First-principles data

- CdHgZn3S5 (R3m), -0.8% biaxial strain parallel to (0001): PET-OMat-S (machine-learned potential) energy relative to the unstrained cell 0.946 meV/atom, mean in-plane stress, positive in tension -0.862 GPa
- cubic BaMoO3, -1% biaxial strain parallel to (110): vdW-DF-C09 energy relative to the unstrained cell 2.971 meV/atom, mean in-plane stress, positive in tension -3.624 GPa
- alpha-cristobalite germanium dioxide (P4_12_12), -0.8% biaxial strain parallel to (001): PET-MAD-S 1.6 (machine-learned potential) energy relative to the unstrained cell 0.254 meV/atom, mean in-plane stress, positive in tension -0.348 GPa
- 4H-gallium selenide, +4.5% (0001) biaxial strain, out-of-plane dimension fixed: MACE-MPA-0+D3(BJ) (machine-learned potential) energy relative to the unstrained cell 32.59 meV/atom, mean in-plane stress, positive in tension 4.241 GPa
- Cd6S3SeTe2 (P3m1), ε_[11-20] = +1.5%, uniaxial: PBEsol energy relative to the unstrained cell 0.604 meV/atom, uniaxial stress, positive in tension 0.573 GPa
- CdHgZr2S6 (R32), -1.6% biaxial strain parallel to (0001): PET-OMAD-S (machine-learned potential) energy relative to the unstrained cell 4.657 meV/atom, mean in-plane stress, positive in tension -2.087 GPa
- CoCuAl2 (P4/mmm), ε_[001] = -1.5%, uniaxial: MACE-MPA-0 (machine-learned potential) energy relative to the unstrained cell 0.940 meV/atom, uniaxial stress, positive in tension -1.698 GPa
- Hf2ZrSnO8 (P1), +2.4% uniaxial strain along [001], other dimensions held: PBEsol energy relative to the unstrained cell 5.970 meV/atom, uniaxial stress, positive in tension 7.132 GPa
- wurtzite indium antimonide, -1% biaxial strain parallel to (0001): r2SCAN energy relative to the unstrained cell 2.148 meV/atom, mean in-plane stress, positive in tension -1.011 GPa
- MnP-type nickel monosilicide (Pnma), ε_[010] = +0.5%, uniaxial: GFN1-xTB (tight binding) (remark: doubtful: it relaxed to a cell whose proportions differ from the given one's by over 8%) energy relative to the unstrained cell 0.099 meV/atom, uniaxial stress, positive in tension 0.198 GPa
- ScInGa2O6 (R3), +2.4% biaxial strain parallel to (0001): PBEsol energy relative to the unstrained cell 14.10 meV/atom, mean in-plane stress, positive in tension 8.808 GPa
- RuCo3Si4 (R3), -1% biaxial strain parallel to (0001): MACE-MPA-0 (machine-learned potential) energy relative to the unstrained cell 2.961 meV/atom, mean in-plane stress, positive in tension -4.218 GPa
- MgCd3Zn4O8 (Pm), +2.25% [001] uniaxial strain, lateral dimensions fixed: PBEsol energy relative to the unstrained cell 3.727 meV/atom, uniaxial stress, positive in tension 4.255 GPa
- MnFe2Ni3 (P4/mmm), +1% biaxial strain in the (001) plane, other dimensions held: PBE (remark: doubtful) energy relative to the unstrained cell -1.298 meV/atom, mean in-plane stress, positive in tension -2.021 GPa
- Li2AsPS6 (Cm), +3% biaxial strain in the (100) plane: r2SCAN energy relative to the unstrained cell 3.449 meV/atom, mean in-plane stress, positive in tension 0.854 GPa
- CeRu2Si2 (I4/mmm), -1.5% biaxial strain parallel to (001): SevenNet-0 (machine-learned potential) energy relative to the unstrained cell 6.197 meV/atom, mean in-plane stress, positive in tension -3.923 GPa